Computed values

- Bi₂TiZr₆ (P6̄2m), Hf-for-Zr substitution (14-fold site), dopant: Hf, 5.56%: hybrid DFT (HSE06) density of states within about 0.4 eV of the Fermi level 0.555 states/eV per atom
- La₂AsTe (R3̄m): DFT-PBEsol density of states within about 0.4 eV of the Fermi level 0.430 states/eV per atom